Formula; Symmetry; Method; Remark; Energy of formation [eV/atom]
orthorhombic Ca₆Mg₃AgAu₂; Cmmm, No. 65; DFT (LDA); -; -0.38
ZrTi2MoGe2; P4mm; rSCAN; doubtful: it includes the strain energy of another functional's geometry; -0.53